Calculated properties

formula  symmetry  case  functional  remark  result
amorphous gallium-zinc oxide (1:5 Ga:Zn)  -  Zn atom (bonded to 4 O; 3.84 Å from the defect) at interstitial H (charge -1; as H on metal; nearest metals Zn at 1.6 Å, Zn at 1.7 Å, Zn at 2.2 Å, Zn at 2.8 Å and Zn at 3.2 Å)  r2SCAN  not checked against measurements; a learned potential made the glass; usually not the lowest form at this charge; includes a lasting rearrangement of the glass; without the cell's charged background, about 0.2 eV higher per unit of positive charge; with the core hole its sign may differ  initial-state Zn 1s binding-energy shift (relative to its element's mean in the defect-free film) 0.36 eV; initial-state Zn 1s binding-energy shift (relative to the same atom without the defect) 0.10 eV
gas-phase dissociative electron attachment e⁻ + CH2=CMeCOOMe → CH3OCO⁻ + CH3CCH2  -  parent molecule: methyl methacrylate  r²SCAN-D4//ωB97X-D3(BJ)  not checked against measurements  thermochemical threshold energy at 0 K 2.92 eV
non-crystalline InGaZnO4  -  In atom (bonded to 5 O; to 6 O without the defect; 2.35 Å from the defect) at an O vacancy holding one H (charge +1; as H on metal; the missing O was bonded to 1 In, 2 Ga and 1 Zn; nearest metals Ga at 1.9 Å, Zn at 2.1 Å, In at 2.3 Å, Ga at 2.5 Å and Ga at 2.9 Å)  r2SCAN  such values missed their lab check, which had only other elements; a learned potential made the glass  quadrupole coupling C_Q of ¹¹⁵In 328 MHz; field-gradient asymmetry η 0.20
amorphous HfO2 on amorphous SiO2  -  O atom (bonded to 3 Hf at 2.04 to 2.11 Å; 4.2 Å from the defect's centre; 1.6 Å into the amorphous HfO2 from the interface) at interstitial H (charge +1; 4.6 Å into the amorphous HfO2 from the interface) in a stack  HSE06 ΔSCF  atoms' shifts narrowly missed their lab check; one small model of the interface  core-level O 1s binding-energy shift (relative to the same atom without the defect) 0.19 eV
MgO  Fm-3m  As on Mg's site, charge +3, no free-carrier scattering, 1e20 defects/cm³  PBEsol (partly with r²SCAN force constants) + T-matrix and Boltzmann transport  the same calculation in r2SCAN missed its lab check on dopants that give free carriers  mean phonon-defect scattering rate from the mass change alone (2 THz) 0.56 ns⁻¹; mean phonon-defect scattering rate from the mass change alone (3 THz) 4.5 ns⁻¹; mean phonon-defect scattering rate from the mass change alone (4 THz) 34 ns⁻¹; mean phonon-defect scattering rate from the mass change alone (6 THz) 140 ns⁻¹; mean phonon-defect scattering rate from the mass change alone (8 THz) 30 ns⁻¹; mean phonon-defect scattering rate from the mass change alone (12 THz) 18 ns⁻¹
reaction of adsorbed Mo(NH3)Br2 to form adsorbed Mo(HBr)(NH2)Br at the molybdenum/nitrogen-terminated (001) face of beta-phase Mo2N  -  -  harmonic transition-state theory on optB88-vdW//rev-vdW-DF2  the same calculation in rev-vdW-DF2 missed its lab check on barriers  log10 of the forward rate constant in s⁻¹ (200 °C) -5.2; log10 of the forward rate constant in s⁻¹ (300 °C) -2.0; log10 of the forward rate constant in s⁻¹ (400 °C) 0.2; log10 of the backward rate constant in s⁻¹ (300 °C) 9.0
tetragonal SnO2 (P42/mnm) doped with 8.6×10²⁰ cm⁻³ Si (3.12% of the Sn sites)  -  periodically repeated neutral dopants, lattice constants fixed at the undoped r2SCAN values, no SOC  r2SCAN  not checked against measurements  shift of the valence band edge on doping (aligned at the host's cores) 0.121 eV; spectral weight kept by the valence band edge 82 %; share of the valence band edge on Si 0.0 %; shift of the conduction band edge on doping (aligned at the host's cores) -0.036 eV; spectral weight kept by the conduction band edge 100 %; share of the conduction band edge on Si 1.0 %
SrTiO3 perovskite  -  (001) film at +1% biaxial strain, space group Ima2, pseudocubic axes a ≤ b, single domain at 0 K and fixed strain  r²SCAN+rVV10 with PBEsol's Born charges and ε∞  this method missed its lab check; the cell is polar, so this may be a frozen ferroelectric's response; omits the quantum motion that keeps real SrTiO3 non-polar  lowest principal static permittivity 75.4; middle principal static permittivity 193; highest principal static permittivity 204
cobalt monoaluminide  Pm-3m  free-standing (110) slab, 0.8 nm thick,, thickness: 4 atomic layers, adsorbate: O (ordered, top side only), coverage: 8.9 atoms/nm²  PBEsol  -  density of states at the Fermi level (per atom of the conductor) 0.764 states/(eV atom)
dissociative electron capture by gaseous PH2(OH) to give PH(OH) + H⁻  -  -  r²SCAN-D4//ωB97X-D3(BJ)  not checked against measurements  thermochemical threshold energy at 0 K 2.42 eV
atomic H/GaP(110), clean surface  -  adsorbate loading of 0.80 per nm²  r²SCAN+rVV10  the gap nearly closes, so it's sensitive to the cell and method  net Bader charge on the adsorbate -0.48 e; vacuum level shift on adsorption -0.26 eV; magnitude of the adsorbate's Hirshfeld spin moment 0.00 μB
wurtzite AlN alloyed with Gd at 25% of the cation sites  -  0 GPa, Al36Gd12N48 quasirandom supercell, single configuration  PBEsol  the same calculation in r2SCAN+rVV10 missed its lab check  optical permittivity perpendicular to c 5.64; optical permittivity along c 5.73
copper  Fm-3m  pair of substitutional phosphorus atoms on the Cu sublattice, supercell, N_sites = 108  RPBE on rescaled r²SCAN geometries  not checked against measurements; the two sharing one site, which wasn't tried, may be lower; only an order of magnitude, with no vibrational entropy  log10 of the equilibrium pairing constant (the pairs' concentration over the product of the lone atoms', all per host atom, in dilute solution at 100 °C) 1.0; log10 of the equilibrium pairing constant (the pairs' concentration over the product of the lone atoms', all per host atom, in dilute solution at 400 °C) 0.8
1,3-dimethylimidazol-2-ylidene adsorbed on bare TiN(100)  -  undissociated, 0.86 molecules/nm²  rev-vdW-DF2  the same calculation in r2SCAN+rVV10 missed its lab check  adsorption energy (negative if bound) -1.41 eV
COOH adsorbed on Rh(111) precovered with 6.0 CO per nm²  -  1.01 nm² cell  RPBE//rev-vdW-DF2  the same calculation in rev-vdW-DF2 missed its lab check on clean surfaces  formation energy (against H2O(g), CH4(g) and H2(g)) 2.11 eV; change in adsorption energy from the clean surface (positive if weaker) 0.10 eV
gas-phase reaction GaMe2Cl + NH3 → GaMeCl(NH2) + CH4  -  -  r²SCAN-D4//PBE0-D3(BJ)  not checked against measurements; the barrier from the reactants' complex may be much higher  activation enthalpy at 298 K (one step, from separated reactants) 64.1 kJ/mol